Simulation summary

| formula | space group | system | functional | mean outward shift of the defect site's first shell of neighbours [Å] | largest shift of a host atom [Å] |
|---|---|---|---|---|---|
| In<sub>2</sub>Al<sub>3</sub>Sb<sub>5</sub> | Cm | v<sub>In</sub>[0] defect (site 1 of 2), calculated in a cell of 30 atoms | DFT (PBE) | -0.443 | 0.531 |